formula; symmetry; system; method; remark; binding energy for In_Hf⁻¹ + Si_Hf⁻² -> (In_Hf–Si_Hf)⁻³ (positive = bound) [eV]
monoclinic HfO2; P21/c; In on Hf's site next to Si on Hf's site; HSE06; "some electrons of In_Hf–Si_Hf(-3) may be the host's own; some electrons of Si_Hf(-2) may be the host's own"; -0.15